Calculated properties

Formula & Symmetry & Functional & Incompressibility [GPa] & lab value \\
\hline
perovskite HoGaO3 & - & r2SCAN & 206 & - \\
Cu2GeTeSe2 & Imm2, No. 44 & r2SCAN & 63 & - \\
AlIr2O6 & P42/mnm, No. 136 & r2SCAN & 274 & - \\
Cu2CoSiO5 & C2/m, No. 12 & r²SCAN+U & 126 & - \\
Fe3Ni4Ga & I4/mmm & r2SCAN & 187 & - \\
Pt2Ag & P-3m1 & r2SCAN & 207 & - \\
euclase (BeAlSiO4(OH)) & - & r²SCAN+rVV10 & 159 & bulk modulus = 159 GPa (euclase, single crystal, isothermal, pressure derivative assumed 4, static compression) \\
ScSbTe3 & R3m, No. 160 & r2SCAN & 25 & - \\